Simulation summary

hexagonal aluminum nitride (11-20) deposited on cubic tantalum(100) by r2SCAN+rVV10 (remark: this method missed its lab check) => static permittivity of the film along the normal 7.86
hafnium oxide (011) [Pbca] deposited on hexagonal tungsten mononitride (0001) by r2SCAN+rVV10 (remark: this method missed its lab check) => static permittivity of the film along the normal 20.0
Fm-3m HfO2(111), distorted by relaxation, on Fm-3m Pd(111) by r2SCAN+rVV10 (remark: it rests on a soft mode; this method missed its lab check) => static permittivity of the film along the normal 37.7
P-3m1 Ca(OH)2(0001) on Im-3m Ta(110) by r2SCAN+rVV10 (remark: this method missed its lab check) => static permittivity of the film along the normal 4.33
orthorhombic zirconia(110) deposited on cubic silver(110) by r2SCAN+rVV10 (remark: this method missed its lab check) => static permittivity of the film along the normal 24.4
rhombohedral alumina(0001) deposited on cubic platinum(111), which rearranged by r2SCAN+rVV10 (remark: this method missed its lab check) => static permittivity of the film along the normal 11.3
orthorhombic yttrium orthoaluminate (001) deposited on cubic nickel disilicide (110) by r2SCAN+rVV10 (remark: this method missed its lab check) => static permittivity of the film along the normal 17.4
P3221 SiO2(10-10) on Fm-3m Al(111) by r2SCAN+rVV10 (remark: this method missed its lab check) => static permittivity of the film along the normal 4.60
orthorhombic AlGaN2(010) deposited on cubic hafnium nitride (100) by r2SCAN+rVV10 (remark: this method missed its lab check) => static permittivity of the film along the normal 8.76
tetragonal zirconia(001) deposited on cubic tantalum(100) by r2SCAN+rVV10 (remark: this method missed its lab check) => static permittivity of the film along the normal 17.6
R-3c LaAlO3(01-12) on P4/mmm TiAl(001), which rearranged by r2SCAN+rVV10 (remark: this method missed its lab check) => static permittivity of the film along the normal 26.2
C2/m Al2O3(100) on Fm-3m Au(100) by r2SCAN+rVV10 (remark: this method missed its lab check) => static permittivity of the film along the normal 8.12
cubic lanthanum zirconate (110) deposited on cubic palladium(110) by r2SCAN+rVV10 (remark: this method missed its lab check) => static permittivity of the film along the normal 28.0
monoclinic lanthanum oxyorthosilicate (100) deposited on cubic nickel(110) by r2SCAN+rVV10 (remark: this method missed its lab check) => static permittivity of the film along the normal 13.3
cubic calcium fluoride (110) deposited on molybdenum disulfide monolayer by r2SCAN+rVV10 (remark: this method missed its lab check) => static permittivity of the film along the normal 6.94
Pnma SrHfO3(010) on Fm-3m Pt(100) by r2SCAN+rVV10 (remark: this method missed its lab check) => static permittivity of the film along the normal 28.6
monoclinic lanthanum oxyorthosilicate (010) deposited on cubic hafnium nitride (100) by r2SCAN+rVV10 (remark: this method missed its lab check) => static permittivity of the film along the normal 14.7
P21 HfZrO4(001) on Im-3m Ta(100) by r2SCAN+rVV10 (remark: this method missed its lab check) => static permittivity of the film along the normal 19.8
P4/nmm LaOCl(001) on Fm-3m Pd(100) by r2SCAN+rVV10 (remark: this method missed its lab check) => static permittivity of the film along the normal 10.5
cubic carbon(110) deposited on tetragonal iridium oxide (100), which rearranged by r2SCAN+rVV10 (remark: this method missed its lab check) => static permittivity of the film along the normal 5.82
trigonal calcium hydroxide (0001) deposited on indium monoselenide monolayer by r2SCAN+rVV10 (remark: this method missed its lab check) => static permittivity of the film along the normal 4.30
orthorhombic yttrium fluoride (101) deposited on cubic nickel disilicide (111) by r2SCAN+rVV10 (remark: this method missed its lab check) => static permittivity of the film along the normal 12.1
P-3m1 La2O3(0001) on I4/mmm WSi2(110) by r2SCAN+rVV10 (remark: this method missed its lab check) => static permittivity of the film along the normal 25.3
trigonal lanthanum oxide (0001) deposited on cubic iridium(110) by r2SCAN+rVV10 (remark: this method missed its lab check) => static permittivity of the film along the normal 25.3